Calculated properties

tetragonal Sr4Ir3PtSi4 [I-42m, No. 121]; PET-MAD-S 1.6 (machine-learned potential); bulk elastic modulus 36 GPa
Ag2CuIn4 [C2/m], (001) surface, 5.4 Å film; r²SCAN; avg. NN distance rNN 2.685 Å; height difference between the highest and lowest nuclei in the film 3.186 Å; shortest nearest-neighbor distance 2.673 Å
tetragonal Mg3TaIr4 [P4/mmm, No. 123], neutral Mg vacancy (site 1 of 3), 32-atom cell, from the pure elements; OFR2 (remark: doubtful: it includes the strain energy of another functional's geometry); energy of formation 3.74 eV
(100)-oriented tetragonal InSnBi surface [I4mm, No. 107], 9.0 Å film; r²SCAN (remark: doubtful); mean density of states in a window of roughly ±0.2 eV centred on EF 0.514 states/eV per atom